| Compound | System | Functional | Remark | Result |
|---|---|---|---|---|
| β-Ga2O3 (space group C2/m) doped with 1.6×10²¹ cm⁻³ Zr (4.17% substitution on the Ga sublattice) | periodic array of neutral dopants, site beside 6 O, at the undoped r2SCAN lattice, a competing form, moved to the site beside 4 O, site symmetry m | DFT (r2SCAN) | not checked against measurements | energy relative to the preferred form with site symmetry m 0.78 eV; average bond length around Zr 1.953 Å; min. NN distance of Zr 1.939 Å; max. Zr NN distance 1.976 Å; deviation of the zirconium position from the ideal site 0.14 Å |
| SnO2 (tetragonal, P42/mnm) with 3.12% S occupancy of the O site (1.7×10²¹ cm⁻³) | periodic array of neutral dopants, at the undoped r2SCAN lattice, a competing form, site symmetry mm2 | DFT (r2SCAN) | not checked against measurements | energy relative to the preferred form with site symmetry m 0.08 eV; average bond length around S 2.302 Å; min. NN distance of S 2.291 Å; max. S NN distance 2.308 Å; deviation of the sulfur position from the ideal site 0.07 Å |
| β-Ga2O3 (space group C2/m) doped with 1.6×10²¹ cm⁻³ H (2.78% substitution on the O sublattice) | periodic array of neutral dopants, site beside 3 Ga (1 of them tetrahedral), at the undoped r2SCAN lattice, second-lowest competing form, moved to the site beside 4 Ga, site symmetry m | DFT (r2SCAN) | not checked against measurements | energy relative to the preferred form with site symmetry m 0.25 eV; average bond length around H 2.159 Å; min. NN distance of H 1.616 Å; max. H NN distance 2.409 Å; deviation of the hydrogen position from the ideal site 0.28 Å |
| β-Ga2O3 (space group C2/m) doped with 1.6×10²¹ cm⁻³ Sc (4.17% substitution on the Ga sublattice) | periodic array of neutral dopants, site beside 6 O, at the undoped r2SCAN lattice, a competing form, moved to the site beside 4 O, site symmetry m | DFT (r2SCAN) | not checked against measurements | energy relative to the preferred form with site symmetry m 0.82 eV; average bond length around Sc 1.952 Å; min. NN distance of Sc 1.933 Å; max. Sc NN distance 1.981 Å; deviation of the scandium position from the ideal site 0.09 Å |
| β-Ga2O3 (space group C2/m) doped with 1.6×10²¹ cm⁻³ Tl (4.17% substitution on the Ga sublattice) | periodic array of neutral dopants, site beside 6 O, at the undoped r2SCAN lattice, a competing form, moved to the site beside 4 O, site symmetry m | DFT (r2SCAN) | not checked against measurements | energy relative to the preferred form with site symmetry m 0.31 eV; average bond length around Tl 2.068 Å; min. NN distance of Tl 2.037 Å; max. Tl NN distance 2.086 Å; deviation of the thallium position from the ideal site 0.05 Å |
| β-Ga2O3 (space group C2/m) doped with 1.6×10²¹ cm⁻³ Hf (4.17% substitution on the Ga sublattice) | periodic array of neutral dopants, site beside 6 O, at the undoped r2SCAN lattice, a competing form, moved to the site beside 4 O, site symmetry m | DFT (r2SCAN) | not checked against measurements | energy relative to the preferred form with site symmetry m 0.94 eV; average bond length around Hf 1.933 Å; min. NN distance of Hf 1.923 Å; max. Hf NN distance 1.954 Å; deviation of the hafnium position from the ideal site 0.14 Å |
| P-4m2 phase of Si3Ge in which nitrogen substitutes for 12.5% of the germanium atoms (1.5×10²¹ dopants per cm³) | ordered alloy, periodic array of neutral dopants, at the undoped r2SCAN lattice, a competing form, site symmetry -42m | DFT (r2SCAN) | not checked against measurements | energy relative to the preferred form with site symmetry m 0.23 eV; average bond length around N 2.046 Å; deviation of the nitrogen position from the ideal site 0.00 Å |